[GGA-PBEsol] cubic AlFeRuTi (space group F-43m): formation energy from the elements = -0.6 eV per atom
[r²SCAN] rhombohedral IrY6Se12 (space group R-3): formation energy from the elements = -1.6 eV per atom
[r²SCAN] monoclinic Hg3MgSe4 (space group C2/m): formation energy from the elements = -0.4 eV per atom
[PET-MAD-S 1.6 (machine-learned potential)] tetragonal Cu8Ge (space group I4/mmm): formation energy from the elements = 0.0 eV per atom
[r2SCAN-L] tetragonal Cd4SSe2Te (space group I-42m): formation energy from the elements = -0.7 eV per atom
[r²SCAN] tetragonal BiBa4Te2Br (space group I4/mmm): formation energy from the elements = -1.9 eV per atom
[PET-OMat-S (machine-learned potential)] InGa2Sb3As6 (space group P3m1): formation energy from the elements = 0.0 eV per atom
[r2SCAN+rVV10] Ba2LaAcO4Cl2 (space group Amm2): formation energy from the elements = -3.3 eV per atom
[rMS-RPBEl] trigonal Fe3PdPt2 (space group P3m1) (remark: doubtful: it includes the strain energy of another functional's geometry): formation energy from the elements = -0.1 eV per atom
[HSE] trigonal SnGeC4 (space group P-3m1) (remark: doubtful: it includes the strain energy of another functional's geometry): formation energy from the elements = 0.7 eV per atom
[r2SCAN+rVV10+SOC] tetragonal copper(I) telluride (space group P4/nmm): formation energy from the elements = 0.0 eV per atom [experiment: Cu2Te (phase not stated): formation enthalpy = -10 kcal/mol, or -0.145 eV/atom (298 K)]
[SevenNet-0 (machine-learned potential)] hexagonal AlPdLa (space group P-6m2) (remark: doubtful: it relaxed to a cell whose proportions differ from the given one's by over 8%): formation energy from the elements = -0.8 eV per atom
[MACE-MPA-0 (machine-learned potential)] monoclinic SnHgK2S4 (space group C2): formation energy from the elements = -0.7 eV per atom
[MACE-MPA-0+D3(BJ) (machine-learned potential)] trigonal Cu2SrGeSe4 (space group P3221): formation energy from the elements = -0.7 eV per atom
[MACE-MPA-0 (machine-learned potential)] monoclinic SnCdMg4S6 (space group P2/m): formation energy from the elements = -1.1 eV per atom
[HSE] orthorhombic NbTi2Sb (space group Ama2) (remark: doubtful: it includes the strain energy of another functional's geometry): formation energy from the elements = -0.4 eV per atom